Calculated properties

With PBE+D3(BJ), we obtain for W4S5Se3 [No. 1] a theoretical largest eigenvalue gap in the neighborhood of the Fermi level of 0.865 eV and a theoretical HOMO-LUMO energy gap ΔE_HL of 0.865 eV.
With r²SCAN+D3(BJ), we obtain for C_N (next to 3 In and 1 Sc) in ScIn2AlGa2N6 [No. 8] (sublattice concentration 1/18) a theoretical largest eigenvalue gap in the neighborhood of the Fermi level of 0.832 eV and a theoretical HOMO-LUMO energy gap ΔE_HL of 0.193 eV.